Calculated properties

compound & symmetry & method & average energy of the polar longitudinal-optic modes [meV] \\
\hline
Mg$_5$TeSe$_4$ & #156 & r²SCAN+rVV10 and r²SCAN & 41 \\